Calculations on a Si vacancy near the heterointerface of Si$_{0.75}$Ge$_{0.25}$ coherently grown on Si(001) (2.0 Å into the Si from interface 1, at a site bonded to 4 Si) with r2SCAN meta-GGA (remark: one site in one model; shallow levels aren't counted; a nearby site is lower; a lower state of another sort isn't counted) yield an energetically favoured charge state with E$_{F}$ at the top of the Si$_{0.75}$Ge$_{0.25}$ valence band of 0.00 e and a stable charge q at the Si$_{0.75}$Ge$_{0.25}$ conduction-band edge Fermi level position of -2 e.

With HSE06 hybrid DFT, we obtain for a trivalent silicon center bonded to one Si and two O atoms near the interface in SiO$_{2}$-covered Si$_{0.75}$Ge$_{0.25}$(110) strained to match Si (a-SiO$_{2}$ side of interface 1, d = 1.4 Å) (remark: one site in one model; shallow levels aren't counted) an energetically favoured charge state with E$_{F}$ at the top of the Si$_{0.75}$Ge$_{0.25}$ valence band of 1 e and a stable charge q at the Si$_{0.75}$Ge$_{0.25}$ conduction-band edge Fermi level position of 0.00 e.

With HISS, we obtain for H at an interstitial site near the interface between HfO$_{2}$/SiO$_{2}$ and strained Si$_{0.75}$Ge$_{0.25}$(001) (in-plane lattice parameter of Si) (0.4 Å into Si$_{0.75}$Ge$_{0.25}$ from its (001) underside (interface 4, with SiO$_{2}$), Si coordination 2 at defect charge +1 and 1 at defect charge -1) (remark: one site in one model; shallow levels aren't counted) an energetically favoured charge state with E$_{F}$ at the top of the Si$_{0.75}$Ge$_{0.25}$ valence band of 1 e and a stable charge q at the Si$_{0.75}$Ge$_{0.25}$ conduction-band edge Fermi level position of -1 e.